ZrVAs in I4/mmm, (001) surface | RPBE | RPBE-calculated hydrogen adsorption energy ΔE_H* -0.09 eV
Heusler NdCu2In, (110) surface | RPBE | RPBE-calculated hydrogen adsorption energy ΔE_H* -0.63 eV | CH3 adsorption energy (RPBE) 0.44 eV | E_ads(H) − E_ads(CH3) (RPBE) -1.07 eV
NpSe2 (neptunium diselenide) in P4/nmm, (001) surface | RPBE | RPBE-calculated hydrogen adsorption energy ΔE_H* 1.29 eV | CO adsorption energy (RPBE) -0.25 eV | E_ads(H) − E_ads(CO) (RPBE) 1.55 eV
PtCdSi in P4/nmm, (101) surface | RPBE | RPBE-calculated hydrogen adsorption energy ΔE_H* -0.15 eV | CO adsorption energy (RPBE) -0.28 eV | E_ads(H) − E_ads(CO) (RPBE) 0.13 eV
CuGa in P6/mmm, (0001) surface | RPBE (remark: relaxed again to a volume 8% larger than its try's) | RPBE-calculated hydrogen adsorption energy ΔE_H* 0.13 eV
MgRhSb in F-43m, (111) surface | RPBE | RPBE-calculated hydrogen adsorption energy ΔE_H* -0.41 eV | CO adsorption energy (RPBE) -1.69 eV | E_ads(H) − E_ads(CO) (RPBE) 1.28 eV
NiAs-type iron monoantimonide, (11-22) surface | RPBE | RPBE-calculated hydrogen adsorption energy ΔE_H* 0.09 eV | CO adsorption energy (RPBE) -1.09 eV | E_ads(H) − E_ads(CO) (RPBE) 1.17 eV
Rh2Sb in Pnma, (100) surface | RPBE | RPBE-calculated hydrogen adsorption energy ΔE_H* -0.06 eV | CH3 adsorption energy (RPBE) 0.78 eV | E_ads(H) − E_ads(CH3) (RPBE) -0.84 eV
HfNi2Si2 in I4/mmm, (103) surface | RPBE | RPBE-calculated hydrogen adsorption energy ΔE_H* -0.07 eV
Co2GaGe2 in P-3m1, (0001) surface | RPBE | RPBE-calculated hydrogen adsorption energy ΔE_H* 0.08 eV | RPBE-calculated sulfur adsorption energy ΔE_S* -0.61 eV | RPBE adsorption energy of H relative to that of S 0.69 eV
ZrSnSb in Pnma, (001) surface | RPBE | RPBE-calculated hydrogen adsorption energy ΔE_H* 0.08 eV | CH3 adsorption energy (RPBE) 0.87 eV | E_ads(H) − E_ads(CH3) (RPBE) -0.79 eV
La3Cu4Ge4 in Immm, (107) surface | RPBE | RPBE-calculated hydrogen adsorption energy ΔE_H* -0.73 eV
NpSb in Fm-3m, (100) surface | RPBE | RPBE-calculated hydrogen adsorption energy ΔE_H* 0.87 eV
ThNi2Si2 in I4/mmm, (103) surface | RPBE | RPBE-calculated hydrogen adsorption energy ΔE_H* -0.30 eV
TaCo2Ni in C2/m, (001) surface | RPBE | RPBE-calculated hydrogen adsorption energy ΔE_H* -0.67 eV | RPBE-calculated nitrogen adsorption energy ΔE_N* -0.58 eV | RPBE adsorption energy of H relative to that of N -0.09 eV
TbRhSb in Pnma, (101) surface | RPBE | RPBE-calculated hydrogen adsorption energy ΔE_H* -0.43 eV | CH3 adsorption energy (RPBE) 0.63 eV | E_ads(H) − E_ads(CH3) (RPBE) -1.07 eV
Rh2Te in Cmcm, (010) surface | RPBE | RPBE-calculated hydrogen adsorption energy ΔE_H* 0.10 eV | CO adsorption energy (RPBE) -0.01 eV | E_ads(H) − E_ads(CO) (RPBE) 0.12 eV
ThUGa6 in Fm-3m, (111) surface | RPBE | RPBE-calculated hydrogen adsorption energy ΔE_H* -0.09 eV
CaCoSi in P4/nmm, (001) surface | RPBE (remark: relaxed again to a c axis 16% longer than its try's) | RPBE-calculated hydrogen adsorption energy ΔE_H* -0.10 eV | RPBE-calculated nitrogen adsorption energy ΔE_N* -0.98 eV | RPBE adsorption energy of H relative to that of N 0.88 eV
TiNbRe2 in Fm-3m, (110) surface | RPBE | RPBE-calculated hydrogen adsorption energy ΔE_H* -0.92 eV | OH adsorption energy (RPBE) -1.33 eV | E_ads(H) − E_ads(OH) (RPBE) 0.41 eV